Simulation summary

When an O atom (bonded to 1 In and 2 Zn at 1.92 to 2.02 Å) in In-Ga-Zn oxide (amorphous, 2:3:1 metal atomic ratio) (sample 4, generated by quenching, no defect introduced) is calculated with LAK on r2SCAN geometries (remark: such values missed their lab check; a learned potential made the glass), the ¹⁷O quadrupolar coupling constant C_Q is 4.03 MHz.

When an O atom (bonded to 3 In; 3.99 Å from the defect) at interstitial H (charge +1; as a hydroxyl; nearest metals Ga at 2.4 Å, In at 2.8 Å, Ga at 2.8 Å, In at 3.0 Å and Ga at 3.1 Å) in amorphous In-Ga oxide (In:Ga = 1:2) is calculated with DFT (r2SCAN) (remark: such values missed their lab check; a learned potential made the glass), the ¹⁷O quadrupolar coupling constant C_Q is 5.50 MHz and the electric-field-gradient (EFG) asymmetry η is 0.62.

When an O atom (bonded to 2 Ga and 1 Zn; to 1 In, 1 Ga and 2 Zn without the defect; 3.12 Å from the defect) at an O vacancy (charge +2; the missing O was bonded to 3 Ga; nearest metals Ga at 2.3 Å, Ga at 2.3 Å, Ga at 2.9 Å, Zn at 3.0 Å and Ga at 3.0 Å) in In-Ga-Zn oxide (amorphous, 1:4:1 metal atomic ratio) is calculated with HSE06 on r2SCAN geometries (remark: such values missed their lab check; a learned potential made the glass; includes a lasting rearrangement of the glass), the ¹⁷O quadrupolar coupling constant C_Q is 6.05 MHz.

We ran LAK on r2SCAN geometries on an O atom (bonded to 2 Ga and 2 Zn; 3.22 Å from the defect) at an O vacancy holding one H (charge -1; as H on metal; the missing O was bonded to 2 Ga and 1 Zn; nearest metals Ga at 1.5 Å, Ga at 1.6 Å, Zn at 2.0 Å, Ga at 3.5 Å and Zn at 3.5 Å) in In-Ga-Zn oxide (amorphous, 1:3:2 metal atomic ratio) (remark: such values missed their lab check; a learned potential made the glass; metals trap two of the electrons, and in HSE06 such forms are almost never as stable as charge +1) and found that its ¹⁷O quadrupolar coupling constant C_Q is 2.13 MHz.

We ran HSE06 on r2SCAN geometries on an O atom (bonded to 3 Ga and 1 Zn; 2.73 Å from the defect) at interstitial H (charge -1; as H on metal; nearest metals Ga at 1.6 Å, Zn at 2.0 Å, Ga at 3.1 Å, Zn at 3.1 Å and Zn at 3.2 Å) in amorphous gallium zinc oxide with an atomic Ga:Zn ratio of 5:1 (remark: such values missed their lab check; a learned potential made the glass; usually not the lowest form at this charge; includes a lasting rearrangement of the glass) and found that its ¹⁷O quadrupolar coupling constant C_Q is 2.00 MHz.

When an O atom (bonded to 1 In, 1 Ga and 1 Zn at 1.85 to 2.12 Å) in In-Ga-Zn oxide (amorphous, 5:1:6 metal atomic ratio) (sample 5, generated by quenching, no defect introduced) is calculated with r2SCAN with semicore states (remark: such values missed their lab check; a learned potential made the glass; the sign means little, as η is near 1), the ¹⁷O quadrupolar coupling constant C_Q is 4.68 MHz.

When an O atom (bonded to 1 In and 2 Ga; 2.95 Å from the defect) at an O vacancy holding one H (charge +1; as H on metal; the missing O was bonded to 1 Ga and 2 Zn; nearest metals Ga at 1.9 Å, Zn at 1.9 Å, Zn at 2.5 Å, Ga at 3.3 Å and Zn at 3.4 Å) in In-Ga-Zn oxide (amorphous, 1:1:2 metal atomic ratio) is calculated with HSE06 on r2SCAN geometries (remark: such values missed their lab check; a learned potential made the glass), the ¹⁷O quadrupolar coupling constant C_Q is 6.16 MHz.

We ran DFT (r2SCAN) on an O atom (bonded to 1 Ga and 3 Zn; 2.81 Å from the defect) at an O vacancy holding one H (charge +1; as H on metal; the missing O was bonded to 1 Ga and 2 Zn; nearest metals Ga at 1.8 Å, Zn at 1.9 Å, Zn at 2.4 Å, Zn at 3.3 Å and Zn at 3.6 Å) in amorphous gallium zinc oxide with an atomic Ga:Zn ratio of 1:5 (remark: such values missed their lab check; a learned potential made the glass) and found that its ¹⁷O quadrupolar coupling constant C_Q is 2.70 MHz and its electric-field-gradient (EFG) asymmetry η is 0.36.